Simulation summary

compound; system; theory; remark; contrib. of named motion to band [%]
α-cristobalite SiO2(101) with 4.9 single silanols per nm²; "band of the rock of CH3 bonded to Si (mixed with the motion of the slab's own bonds; the 3rd highest in wavenumber of 3 such; one mode per cell) at the reacting site after the step O-H* + SiMe3(NMe2) → O-SiMe3* + HNMe2, 1.6 nm² cell"; r²SCAN+rVV10; "the product may have lower forms; less sure, as it couples to atoms that were held"; 50
amine-functionalized monoclinic HfO2(001) (3.8 bridging NH2 per nm², 3.8 bridging OH per nm²); band of the rock of NH2 bonded to two Hf (3 modes per cell) at the reacting site before the step N-H* + HfCl4 → N-HfCl3* + HCl, 1.1 nm² surface cell; r²SCAN+rVV10; -; 80
β-Si3N4(0001) with 6.0 NH2 and 6.0 NH per nm²; "band of the bend of NH bonded to two Si (mixed with the antisymmetric Si-N stretch of NH bonded to two Si; the lower in wavenumber of 2 such; one mode per cell) at the reacting site after the step Ru(dmbd)(CO)3 → Ru(dmbd)(CO)2* + CO (dmbd = 2,3-dimethylbutadiene), 1.5 nm² cell"; r²SCAN+rVV10; the product may have lower forms; 71